DFT results

Crystal & Case & Theory & Shortest bond from adsorbate Cl to surface Re [Å] \\
\hline
atomic Cl adsorbed on bare Re(0001) & coverage 0.95 per nm² & rev-vdW-DF2 & 2.51 \\